Computed values

When Ca4PtO6 in R-3c, #167 is calculated with r²SCAN, the rigidity modulus is 56 GPa and the elastic modulus (E) is 145 GPa.
When Ti12AlSi3C8 in P63/mmc is calculated with r²SCAN, the rigidity modulus is 147 GPa and the elastic modulus (E) is 349 GPa.
We ran r2SCAN+rVV10 on interstitial H in In2AsP in P-4m2, #115 and found that its effective volume of one added hydrogen atom is 10.7 Å3 and its H-induced change in net cell magnetic moment (one atom added) is 0.93 μ_B.
We ran r²SCAN on Ca11Mg(O2)6F12 in P1 and found that its density is 3.19 g/cm³, its formation energy ΔE_cp relative to the most competing phases is 44 meV/atom and its cohesive energy per atom is 5.07 eV atom⁻¹.
We ran r²SCAN on Pb7Ni8InI8O48 in P1, #1 and found that its volume is 13 Å^3/atom.
When the (001) surface of LiHf3N4 in I4/mmm (sites: 1) is calculated with RPA, on RPBE's structures, the H adsorption energy (RPA) is -0.20 eV.
We ran r²SCAN on interstitial F in C49 hafnium disilicide and found that its binding energy of a single interstitial F atom is 0.62 eV, its effective volume of one added fluorine atom is 15.8 Å3 and its F-induced change in net cell magnetic moment (one atom added) is 0.00 μ_B.
When a K3Au4(010) slab in Cmcm, #63 is calculated with r²SCAN, the γ_surf is 0.3 J/m2.
We ran r²SCAN on KPrO2 in R-3m, #166 (remark: 4f levels left out) and found that its computed min. direct gap is 4.08 eV.
We ran r²SCAN on TlSr7Mg16O24 in Fmmm, #69 and found that its bulk modulus is 121 GPa.
When interstitial H in cobalt(II,III) sulfide in Fd-3m, #227 is calculated with r²SCAN, the binding energy of a single interstitial H atom is -0.56 eV, the effective volume of one added hydrogen atom is -1.1 Å3 and the H-induced change in net cell magnetic moment (one atom added) is 1 μ_B.
When MnFe5Co6 in Immm, #71 is calculated with r²SCAN, the maximum magnetic moment on an individual atom is 3.39 μ_B, the magnetisation μ_0M is 2.42 T, the abs((N_↑ − N_↓)/(N_↑ + N_↓)) at E_F is 45 % and the magnetic energy difference ΔE = E_other − E_FM (lowest-energy other order) is 127 meV per magnetic atom.
We ran r²SCAN on NpRu6Ga5 in Cmmm, #65 and found that its bulk modulus is 213 GPa.
When W7Mo24Pt in Fm-3m is calculated with GGA-PBEsol, the net spin moment is 0.0 μ_B/atom.
We ran r²SCAN on LaB2C in R-3m, #166 (treated as non-magnetic) and found that its volume is 13 Å^3/atom.
We ran GGA-PBEsol on Ca16Sn15SiO48 in P-1 and found that its formation energy is -2.4 eV atom⁻¹.
We ran r²SCAN on Co2AlSn2 in P-3m1, #164 and found that its net spin moment is 0.0 μ_B/atom.
We ran r2SCAN+U on Y16VMo15O48 in P-1, #2 and found that its formation energy is -3.0 eV atom⁻¹.
When a neutral O vacancy in La2CoGaO6 in R-3, #148 (oxygen chemical potential at its upper limit) is calculated with r2SCAN+rVV10, the formation energy is 4.7 eV.
We ran DD-r2SCANH with spin-orbit coupling on LaMgGa3O7 in Cmm2, #35 and found that its excess of the smallest direct bandgap over the fundamental bandgap at the DD-r2SCANH level is 0.00 eV.
We ran revTPSS on Zr5Co2 in C2/c, #15 and found that its net spin moment is 0.0 μ_B/atom.
As measured, Sr3AlAs3 (orthorhombic) has a density of 4.29 g/cm³ (200 K, from X-ray cell). We ran GGA-PBEsol on Sr3AlAs3 in Cmce, #64 and found that its density is 4.36 g/cm³ and its formation energy ΔE_cp relative to the most competing phases is -38 meV/atom.
We ran r²SCAN on Cu as a dilute alloying solute in Ru3Si in P4/mmm, #123 and found that its copper heat of solution is 0.67 eV, its solution enthalpy ΔH_sol of Cu at the solid solubility limit is 0.67 eV, its change in crystal volume on incorporating a single copper impurity is -0.4 Å3 and its solution enthalpy difference (at saturation minus from the element) is 0.00 eV.
When an YScO2(01-12) slab in R-3m, #166 is calculated with r²SCAN (remark: on (01−12), next to Sc), the ΔE‡_diss(H2*, r²SCAN) is 0.01 eV, the r2SCAN dissociative adsorption energy of H2 (adjacent fragments) is -1.78 eV and the r2SCAN saddle-point energy for H2 dissociation is -0.09 eV.
We ran r2SCAN+rVV10 on a CrSe7F48(10-11) slab in R-3, #148 (treated as non-magnetic) and found that its γ_surf is 0.1 J/m2.
When ScWSi in Pnma is calculated with r²SCAN, the density is 8.45 g/cm³, the formation energy ΔE_cp relative to the most competing phases is 6 meV/atom, the cohesive energy per atom is 6.13 eV atom⁻¹ and the total density of states (TDOS) at E_F is 0.41 per eV per atom.
We ran HSEsol on Cs10AsNS8Cl4 in Imm2, #44 and found that its volume is 38 Å^3/atom.
We ran r²SCAN on Ag16Be7PdGe8S32 in C2, #5 and found that its bulk modulus is 68 GPa.
When wurtz-stannite Cu2MnSiSe4 is calculated with r2SCAN+rVV10, the maximum magnetic moment on an individual atom is 4.25 μ_B, the magnetisation μ_0M is 0.00 T and the magnetic energy difference ΔE = E_other − E_FM (lowest-energy other order) is -6 meV per magnetic atom.
We ran r2SCAN, against HSE06's band edges on interstitial F in YAl2N3 in Cmc21 and found that its donor ionization energy ΔE_D from the conduction band edge is 1.95 eV, its distance of the deepest charge transition level from the closer band edge is 1.43 eV and its E_A − E_V is 1.43 eV.
In experiments on YFeO3 (Pnma), the band gap is 2.6 eV. When perovskite YFO is calculated with HSE, the computed min. direct gap is 3.63 eV.
When IrBi2 in P21/c, #14 is calculated with r2SCAN+rVV10, the rigidity modulus is 58 GPa and the elastic modulus (E) is 147 GPa.